Simulation summary

Crystal, System, Functional, Remark, Energy change on moving the solute from an interstitial site in bulk Mo to the most stable segregation site [eV]
B at the coincidence interface of Mo(110) with β-Si3N4(0001), "one solute atom per 1.05 nm², matched at 15:2 surface cells, rotated by 19.5°, Si3N4 strained by 3.6% and 1.5%", r2SCAN, "not checked against measurements; an idealized interface, with no sites tried inside the Si3N4", -2.08